According to r2SCAN+D3(BJ), a sheet of Bi2S3 (R-3m) (3 layers) has an average nearest-neighbour interatomic distance of 2.773 Å, an out-of-plane distance between the outermost atoms of 25.35 Å and a mean interlayer spacing ⟨d⟩ of 9.376 Å.
According to DFT-PBEsol, the (110) surface of CaSO4 (F-43m) (9.0 Å film) has an average nearest-neighbour interatomic distance of 1.589 Å, a slab thickness between the outermost nuclei of 8.116 Å and a smallest interatomic separation of 1.442 Å.
According to DFT-PBE, the (100) surface of orthorhombic Bi2Se3 (Pnma) (17.5 Å film) has an average nearest-neighbour interatomic distance of 2.781 Å, a slab thickness between the outermost nuclei of 18.32 Å and a smallest interatomic separation of 2.690 Å.
According to DFT-PBEsol, a (110) surface slab of indium mononitride (thickness ≈ 8 Å, Ti substituted for the outermost In) has an average nearest-neighbour interatomic distance of 2.112 Å, an out-of-plane distance between the outermost atoms of 6.521 Å and a nearest-neighbour separation between a substitutional atom and the host film of 1.931 Å.